We ran DFT (PBEsol) on Cu4Ni in I4/m and found that its elastic modulus C33 is 229.7 GPa, its elastic modulus C44 is 101.8 GPa, its isotropic Poisson ratio (VRH) is 0.335, its longitudinal sound velocity vl (polycrystalline) is 5.375 km/s, its speed of sound (shear waves, polycrystal) is 2.679 km/s and its elastic-constant Debye temperature TD is 401.6 K.
When Ni3GeTe2 in P63/mmc is calculated with rVV10, the elastic modulus C33 is 57.30 GPa, the elastic modulus C44 is 15.56 GPa and the isotropic Poisson ratio (VRH) is 0.336.
In the lab, HfO2 (phase not stated) shows a Poisson's ratio of 0.2. We ran r2SCAN meta-GGA on rutile HfO2 in P42/mnm (remark: doubtful: two programs disagree under PBEsol) and found that its elastic modulus C33 is 488.2 GPa and its isotropic Poisson ratio (VRH) is 0.294.
When YCuBC in P4/nmm is calculated with DFT (PBEsol), the elastic modulus C33 is 267.4 GPa, the elastic modulus C44 is 74.43 GPa, the isotropic Poisson ratio (VRH) is 0.255, the longitudinal sound velocity vl (polycrystalline) is 6.685 km/s, the speed of sound (shear waves, polycrystal) is 3.835 km/s and the elastic-constant Debye temperature TD is 550.2 K.
We ran r2SCAN meta-GGA on SrAgO2 in P4/mmm and found that its elastic modulus C33 is 141.2 GPa, its elastic modulus C44 is 27.14 GPa, its isotropic Poisson ratio (VRH) is 0.285, its longitudinal sound velocity vl (polycrystalline) is 5.258 km/s, its speed of sound (shear waves, polycrystal) is 2.882 km/s and its elastic-constant Debye temperature TD is 389.5 K.
When WMoCr in P4/nmm is calculated with DFT (PBEsol), the elastic modulus C33 is 497.6 GPa, the elastic modulus C44 is 101.7 GPa, the isotropic Poisson ratio (VRH) is 0.315, the longitudinal sound velocity vl (polycrystalline) is 5.904 km/s, the speed of sound (shear waves, polycrystal) is 3.070 km/s and the elastic-constant Debye temperature TD is 422.9 K.
We ran DFT (PBEsol) on ZrTiAs in I4/mmm and found that its elastic modulus C33 is 279.9 GPa, its elastic modulus C44 is 72.51 GPa, its isotropic Poisson ratio (VRH) is 0.279, its longitudinal sound velocity vl (polycrystalline) is 6.046 km/s, its speed of sound (shear waves, polycrystal) is 3.347 km/s and its elastic-constant Debye temperature TD is 430.1 K.
When MgLaZn in P-62m is calculated with DFT (PBEsol), the elastic modulus C33 is 82.48 GPa, the elastic modulus C44 is 34.19 GPa, the isotropic Poisson ratio (VRH) is 0.293, the longitudinal sound velocity vl (polycrystalline) is 3.866 km/s, the speed of sound (shear waves, polycrystal) is 2.091 km/s and the elastic-constant Debye temperature TD is 240.2 K.
When BaSbAsO6 in P312 is calculated with DFT (PBEsol), the elastic modulus C33 is 126.2 GPa, the elastic modulus C44 is 37.05 GPa, the isotropic Poisson ratio (VRH) is 0.303, the longitudinal sound velocity vl (polycrystalline) is 5.515 km/s, the speed of sound (shear waves, polycrystal) is 2.931 km/s and the elastic-constant Debye temperature TD is 398.7 K.
We ran DFT (PBEsol) on IrRhPd in P-3m1 and found that its elastic modulus C33 is 491.4 GPa, its elastic modulus C44 is 102.7 GPa, its isotropic Poisson ratio (VRH) is 0.295, its longitudinal sound velocity vl (polycrystalline) is 5.415 km/s, its speed of sound (shear waves, polycrystal) is 2.917 km/s and its elastic-constant Debye temperature TD is 402.1 K.
We ran DFT (PBEsol) on CaPd4Ge2 in P42/mnm and found that its elastic modulus C33 is 187.9 GPa, its elastic modulus C44 is 56.97 GPa, its isotropic Poisson ratio (VRH) is 0.361, its longitudinal sound velocity vl (polycrystalline) is 4.734 km/s, its speed of sound (shear waves, polycrystal) is 2.207 km/s and its elastic-constant Debye temperature TD is 288.9 K.
We ran DFT (PBEsol) on HfTaC2 in P4/nmm and found that its elastic modulus C33 is 672.4 GPa, its elastic modulus C44 is 191.2 GPa, its isotropic Poisson ratio (VRH) is 0.204, its longitudinal sound velocity vl (polycrystalline) is 6.503 km/s, its speed of sound (shear waves, polycrystal) is 3.963 km/s and its elastic-constant Debye temperature TD is 577.0 K.